Computed values

In experiments on SiO2 (amorphous), the electron mass is 0.5 m_e (film, tunnelling effective mass, thermally grown thin oxide, Fowler-Nordheim tunnelling). When SiO2 in P6222, #180 (+1.6% uniaxial strain along [0001]) is calculated with GLLB-SC, the electron effective mass is 0.56 electron masses.
We ran HISS on C22H8S6 in P-1, #2 (remark: doubtful) and found that its electron effective mass is 2.97 electron masses.
When RbLaS2 (rubidium lanthanum sulfide) in R-3m, #166 (on the lattice of RbLaSe2) is calculated with WC, the electron effective mass is 0.79 electron masses.
We ran r2SCAN on Ta4Rh5P5 (tantalum rhodium phosphide) in I-4, #82 (at 4 GPa) and found that its electron effective mass is 0.52 electron masses.